compound & symmetry & case & functional & result \\
\hline
CoNiCu$_{2}$Al$_{6}$ & P3m1 & Au substituting for Cu (next to 8 Al and 3 Co), 1 in 6 & PBEsol & a 4.061 Å; c-axis lattice parameter 9.872 Å; average distance from the dopant site to its 11 nearest neighbors 2.655 Å; volume change per atom 1.573 % \\
PbGe3O8 & Immm & - & PBEsol & a 6.044 Å; b 6.400 Å; c-axis lattice parameter 6.566 Å \\